{"formula": "N vacancy near the interface of a Si3N4 layer on the polar faces of GaN", "case": "6.0 Å inside GaN from its N-polar (000-1) interface with Si3N4 (interface 2), bonded to 4 Ga", "xc": "DFT-HSE06", "remark": "one site in one model; this method missed its lab check", "thermodynamic charge-state transition energy (+1/0) measured from the valence band top of amorphous Si3N4 [eV]": 2.71, "thermodynamic transition level (+1/0), energy below the conduction band minimum of amorphous Si3N4 [eV]": 1.74, "0/-1 trap level above the GaN valence band edge [eV]": 3.04, "conduction band minimum of GaN minus the (0/-1) charge transition level [eV]": 0.17, "thermodynamic charge-state transition energy (0/-1) measured from the valence band top of amorphous Si3N4 [eV]": 2.80, "thermodynamic transition level (0/-1), energy below the conduction band minimum of amorphous Si3N4 [eV]": 1.65}
{"formula": "an N vacancy near the interface of SiO2 on Si3N4", "case": "1.1 Å into the amorphous SiO2 from interface 1, at a site bonded to 3 Si", "xc": "DFT-HSE06", "remark": "one site in one model; the defect moves or rebonds away from this site; its rebonding leaves an atom further out short of a bond; not converged with the cell's size; this method missed its lab check", "thermodynamic charge-state transition energy (+1/0) measured from the valence band top of amorphous Si3N4 [eV]": 1.99, "thermodynamic transition level (+1/0), energy below the conduction band minimum of amorphous Si3N4 [eV]": 2.45, "thermodynamic charge-state transition energy (+1/0) measured from the valence band top of amorphous SiO2 [eV]": 4.41, "thermodynamic transition level (+1/0), energy below the conduction band minimum of amorphous SiO2 [eV]": 3.07, "thermodynamic charge-state transition energy (0/-1) measured from the valence band top of amorphous Si3N4 [eV]": 2.97, "thermodynamic transition level (0/-1), energy below the conduction band minimum of amorphous Si3N4 [eV]": 1.48}
{"formula": "N vacancy near the amorphous Al2O3/amorphous Si3N4 interface", "case": "at a depth of 1.2 Å in amorphous Si3N4 from interface 2, 3-fold coordinated by Si", "xc": "DFT-HSE06", "remark": "one site in one model; the defect moves or rebonds away from this site; this method missed its lab check", "thermodynamic charge-state transition energy (+1/-1) measured from the valence band top of amorphous Si3N4 [eV]": 2.31, "thermodynamic transition level (+1/-1), energy below the conduction band minimum of amorphous Si3N4 [eV]": 2.14, "thermodynamic charge-state transition energy (+1/-1) measured from the valence band top of amorphous Al2O3 [eV]": 4.44, "thermodynamic transition level (+1/-1), energy below the conduction band minimum of amorphous Al2O3 [eV]": 0.99}